DFT results

ruthenium oxide in No. 136 (rutile-type structure, in tension along [110], other stresses relaxed) was studied in r2SCAN (remark: run without spin, though a magnetic state lies lower at the highest stress; past the first instability in r2SCAN), where its min. Ru-O distance at max. stress (neighbors defined at zero strain) equals 1.93 Å and its longest Ru-O distance at maximum stress among pairs that are neighbours in the undeformed lattice equals 2.06 Å.